Simulation summary

compound, case, functional, remark, result
antipolar orthorhombic (Pbca) HfO2 with V on 6.25% of the cation sites and N on 3.12% of the anion sites, "stress-free, one quasi-random Hf30V2O62N2 cell", r2SCAN+rVV10, -, mean Bader charge of V 2.17 e; mean Bader charge of Hf 2.73 e; mean Bader charge of O -1.35 e; mean Bader charge of N -1.15 e
tetragonal P42/nmc Hf0.5Zr0.5O2 with V substituting 6.25% of the cation sites and N substituting 3.12% of the anion sites, "zero pressure, one Hf15Zr15V2O62N2 SQS", r2SCAN+rVV10, -, mean Bader charge of V 2.22 e; mean Bader charge of Hf 2.73 e; mean Bader charge of Zr 2.69 e; mean Bader charge of O -1.34 e; mean Bader charge of N -1.33 e
tetragonal (P42/nmc) Hf0.5Zr0.5O2 with V on 12.5% of the cation sites and N on 6.25% of the anion sites, "stress-free, one quasi-random Hf14Zr14V4O60N4 cell", r2SCAN+rVV10, "the tetragonal cell is distorted, and is tetragonal only on average", mean Bader charge of V 2.20 e; mean Bader charge of Hf 2.73 e; mean Bader charge of Zr 2.69 e; mean Bader charge of O -1.33 e; mean Bader charge of N -1.25 e
non-polar orthorhombic (Pbcn) HfO2 with V on 3.12% of the cation sites and N on 1.56% of the anion sites, "stress-free, one quasi-random Hf31VO63N cell", r2SCAN+rVV10, -, mean Bader charge of V 2.23 e; mean Bader charge of Hf 2.74 e; mean Bader charge of O -1.36 e; mean Bader charge of N -1.25 e